Calculations on orthorhombic KRbAsOF₅ [Imm2] with PBEsol yield a cell volume per atom of 16.6 A^3/atom.

Calculations on hexagonal Hf₃Pt₂Ag₃ [P-62m] with r2SCAN-L yield a cell volume per atom of 19.1 A^3/atom.

With PBEsol, we obtain for cubic Ta₄InSe₄S₄ [F-43m] a cell volume per atom of 21.5 A^3/atom.

With PBEsol, we obtain for trigonal TiMoN₂ [P-3m1] a cell volume per atom of 9.6 A^3/atom.